First-principles data

compound & symmetry & case & method & electron affinity [eV] \\
\hline
wolframite-type ScTaO$_{4}$ & No. 13 & (110) face, 3.7 Å slab & TASK & 2.2 \\